Calculated properties

Task: estimate the r2SCANh+SOC result for In5GaSb6 (Pmm2).
Answer: theoretical largest eigenvalue gap in the neighborhood of the Fermi level 0.287 eV and theoretical electronic gap between occupied and empty levels 0.287 eV

Q: What does HSE06+D3(BJ) give for a neutral sulfur vacancy (site 4 of 6) in HfSn$_{4}$S$_{6}$Se$_{4}$ (P3m1) (45-atom supercell)?
A: The theoretical largest eigenvalue gap in the neighborhood of the Fermi level is 1.026 eV and the theoretical electronic gap between occupied and empty levels is 1.026 eV.

Task: estimate the AM05 result for Ba3Ti2MnO9 (P-3m1).
Answer: theoretical largest eigenvalue gap in the neighborhood of the Fermi level 1.056 eV and theoretical electronic gap between occupied and empty levels 1.056 eV

Q: What does HSE06 give for a bismuth-on-mercury substitution (site 3 of 3) in ordered HgSe$_{0.6}$Te$_{0.4}$ (Cm) (sublattice concentration 1/15)?
A: The theoretical largest eigenvalue gap in the neighborhood of the Fermi level is 0.306 eV and the theoretical electronic gap between occupied and empty levels is 0.000 eV.

Task: estimate the HSE06 result for a bismuth-on-cadmium substitution in ordered Cd$_{0.2}$Hg$_{0.4}$Zn$_{0.4}$S (R3m) (sublattice concentration 1/4).
Answer: theoretical largest eigenvalue gap in the neighborhood of the Fermi level 1.166 eV and theoretical electronic gap between occupied and empty levels 0.000 eV

Q: What does HSE06 give for a gold-on-aluminum substitution (6-fold site) in brownmillerite-type Ca$_{2}$Al$_{2}$O$_{5}$ (sublattice concentration 1/8)?
A: The theoretical largest eigenvalue gap in the neighborhood of the Fermi level is 3.766 eV and the theoretical electronic gap between occupied and empty levels is 3.766 eV.

Task: estimate the PBEsol0 result for the neutral strontium self-interstitial in Ba$_{2}$SrBr$_{6}$ (P31m) (27-atom supercell).
Answer: theoretical largest eigenvalue gap in the neighborhood of the Fermi level 4.390 eV

Q: What does vdW-DF2 give for a neutral antimony vacancy in Na$_{3}$Mn$_{2}$SbO$_{6}$ (C2/m) (48-atom supercell)?
A: The theoretical largest eigenvalue gap in the neighborhood of the Fermi level is 0.372 eV and the theoretical electronic gap between occupied and empty levels is 0.372 eV.